We ran sX-LDA on Sc2TaNbO8 (space group C2) (remark: doubtful: it includes the strain energy of another functional's geometry) and found that its ΔH_mix relative to ScTaO₄ (C2/c) and ScNbO₄ (C2/c) is -0.328 meV per atom.